C_O-H complex near the a-Al2O3/a-InGaZn4O7 interface, 6.6 Å into the amorphous InGaZn4O7 from interface 1 by r²SCAN (remark: one site in one model; a nearby site is lower; a lower state of another sort isn't counted; includes a wider rearrangement of the stack; an unsure charge correction; the passivant doesn't stay bonded at the defect; its depth differs with its charge; not checked against measurements) → hydrogen binding energy with respect to interstitial H 6.9 Å into amorphous InGaZn4O7 (positive = bound), Fermi level at the valence-band maximum of amorphous InGaZn4O7 -0.38 eV, Eb(H) referenced to H interstitial 6.9 Å inside a-InGaZn4O7, bound > 0, EF = midgap of a-InGaZn4O7 -0.38 eV